Computed values

DFT-HSE06 run on MgZnO2 (P3m1), temperature: 300 finished: largest principal value of the lattice thermal conductivity tensor at room temperature (HSE06, phonon BTE) = 54.58 W/(m K), average isotopically pure lattice thermal conductivity at room temperature (BTE, HSE06) = 53.58 W/(m K), fraction of the scattering of heat-carrying phonons arising from four-phonon (4ph) processes in an HSE06 Boltzmann transport calculation at room temperature = 6.0 %, phonon mean-free-path at a normalised accumulated thermal conductivity of 0.5 at room temperature (Peierls–Boltzmann equation, HSE06) = 102.2 nm, lattice thermal conductivity κa at room temperature (Boltzmann transport, HSE06 hybrid functional) = 54.58 W/(m K), κph,b (300 K, HSE06 BTE) = 54.58 W/(m K)
r2SCANh run on Zn₂TiO₄ (Imma, #74) finished: computed energy gap = 2.82 eV; vs measured: Zn2TiO4 (cubic inverse spinel, Fd-3m): optical gap = 3.44 eV (direct Tauc plot, phase assigned within multiphase powder, diffuse reflectance Tauc plot)
Boltzmann equation in PET-MAD, on a structure that the potential relaxed and DFT didn't run on GaAl4N5 (R3m), temperature: 300, grain: 20 finished: mean LTC at room temperature (phonon Boltzmann equation, machine-learned force field) = 132.86 W/(m K), lattice thermal conductivity (LTC) along the highest-LTC direction, MLFF-based BTE, 300 K = 166.86 W/(m K), lowest directional lattice thermal conductivity at room temperature from the Boltzmann transport equation with a machine-learning interatomic potential = 64.85 W/(m K), MLIP-based Boltzmann-transport lattice thermal conductivity anisotropy (highest/lowest direction) at room temperature = 2.57, average isotopically pure lattice thermal conductivity at room temperature (BTE, machine-learning potential) = 137.65 W/(m K), mean relative phonon linewidth at room temperature (BTE, machine-learning potential) = 0.20 %
DFT-PBEsol run on AcPdGe₃ (I4mm, #107) finished: formation energy from the elements = -0.74 eV per atom
DFT-r2SCAN run on SrMo₂O₇ (C2/c, #15) finished: electronic contribution to the dielectric constant from r2SCAN = 2.11
DFT-r2SCAN run on WAl₃ (P6₃/mmc, #194) finished: cell volume per atom = 15.0 Å3/atom
DFT-HSE06 run on ScSbSe₃ (R3m, #160) finished: computed min. direct gap = 1.39 eV
r2SCAN's harmonic phonons, and in part a learned potential's expansion of a structure that it relaxed and DFT didn't run on CaAs₂O₆ (P6₃/mcm, #193) finished: zero-point renormalisation (ZPR) of the bandgap using r2SCAN phonons = -728 meV, ΔEg(300 K) vs. the clamped-nuclei gap (r²SCAN phonons) = -868 meV, slope of Eg(T) near 300 K with phonons from r2SCAN = -0.946 meV/K